DFT results

Crystal; Symmetry; Functional; E_mix (ref. In2Ga2P3As and In2Al2P3As, both Cmm2) [meV per atom]
monoclinic GaAlIn2P3As; Cm, No. 8; mBEEF; 1.137